DFT results

Within DFT (PBE), ordered W0.5Mo0.5Si2(1 0 0) (C2/m) (8.1 Å thick film) is found to have a density of states within about 0.2 eV of the Fermi level of 0.527 states/eV per atom.